{"compound": "gas-phase ion-pair dissociation e⁻ + HfHF2 → HfHF⁺ + F⁻ + e⁻", "method": "CCSD(T)//ωB97X-D3(BJ)", "remark": "not checked against measurements", "0 K thermochemical threshold energy [eV]": 10.87}